| formula | symmetry | case | functional | remark | result |
|---|---|---|---|---|---|
| beta-indium monoselenide | - | chlorine-on-selenium substitution, 1 in 16 | PBE+D3(BJ) | - | cell parameter a 4.041 Å; c-axis lattice parameter 16.82 Å; avg. dopant–NN distance (3 neighbors) 2.754 Å; per-atom volume change ΔV/V$_0$ 0.196 % |
| In2AlAsSb2 | P3m1 | Sn substituting for Sb (next to 1 Al and 3 In), 1 in 8 | vdW-DF2 | doubtful: it includes the strain energy of another functional's geometry | ΔE$_{sub}$ 0.62 eV |